[r2SCAN] Mg₃Y₃CuGe₂ (P6̄2m): volume = 21.5 Å³/atom
[PET-OMAD-S (machine-learned potential)] Rb₂SrSn₂S₄ (C2/m): volume = 29.5 Å³/atom
[PBEsol] Ag₂FeSnSe₂S₂ (Pc) (remark: not the ground state): volume = 23.5 Å³/atom
[PBEsol] SrBaCaNSb (Pmmm): volume = 27.4 Å³/atom
[PBEsol] Ga₄AlBN₄Sb₂ (Cm): volume = 14.4 Å³/atom
[MS1] YBiV₂O₈ (I4̄m2): volume = 14.0 Å³/atom
[PBEsol] TaNb2Si6 (C222): volume = 14.4 Å³/atom
[SevenNet-l3i5 (machine-learned potential)] Tl₄Cr₂F₂I₅Cl (C2/m): volume = 31.5 Å³/atom
[PET-OMat-S+D3(BJ) (machine-learned potential)] Na₃FeSiCO₇ (P2₁/m) (remark: not the ground state): volume = 11.7 Å³/atom
[PET-OMAD-S+D3(BJ) (machine-learned potential)] Cd3HgTe4 (P3m1): volume = 33.1 Å³/atom
[PBEsol] ordered Hg₀.₄Zn₀.₆Te (R3m): volume = 30.5 Å³/atom
[r2SCAN] Ca₂Pd₂In (C2/c): volume = 22.9 Å³/atom